First-principles data

According to PBE, gamma-silicon nitride (remark: doubtful) has a relative total energy (P31c phase taken as zero) of 147.0 meV per atom.